DFT results

HSE06+D3 gives a free-standing 2D crystal of rhombohedral CdAt<sub>2</sub> in R-3m, no. 166 (2-layer) an electron affinity of 3.81 eV.
r2SCAN+D3(BJ)-ATM gives monoclinic ScIn<sub>3</sub>S<sub>6</sub> (010) in P2<sub>1</sub>/m, no. 11 (d<sub>slab</sub> = 5.7 Å) an electron affinity of 5.03 eV.